We ran r2SCAN+rVV10 on Ag2AlInSe4 [I-4] and found that its enthalpy of formation is -0.60 eV/atom.
We ran DFT-r2SCAN on C3CoN3Ra3 [P6_3/m] and found that its atomic volume is 22.1 A^3/atom.
We ran perturbation theory (r2SCAN) on antifluorite GeMg2 [Fm-3m] and found that its AMSET input high-frequency relative permittivity is 13.0.
We ran r2SCAN+rVV10 on In4SnTe7 [Pmn2_1] and found that its atomic volume is 37.7 A^3/atom.
We ran r2SCAN+rVV10 on MgO4Se [Cmcm] and found that its atomic volume is 11.9 A^3/atom.
We ran DFT-r2SCAN on O4PtV [I4_1md] and found that its calculated band-gap energy is 0.70 eV.
We ran r2SCAN with independent particles and HSE06's gap, at 589 nm on Ga2SeS [P3m1] and found that its refractive-index anisotropy Δn at 589 nm (when below the direct energy gap) is 0.005 and its n at 589 nm (for ħω < direct E_g) is 2.99.
When Ca3O6U [R-3] is calculated with DFT-r2SCAN, the a-axis lattice thermal conductivity at 300 K (r2SCAN, phonon BTE) is 6.29 W/m-K, the b-axis lattice thermal conductivity at 300 K from the Boltzmann transport equation with r2SCAN is 6.29 W/m-K, the lattice thermal conductivity κ_L in the c direction at 300 K from the phonon BTE with the r2SCAN functional is 6.00 W/m-K, the mean free path above which phonons carry half of the heat at 300 K (Boltzmann transport, r²SCAN) is 55.1 nm, the κ_L (avg., isotopically pure, 300 K, r2SCAN-BTE) is 6.21 W/m-K and the τ_4ph⁻¹/τ_tot⁻¹ for heat-carrying modes (r2SCAN-BTE, T = 300 K) is 3.0 %.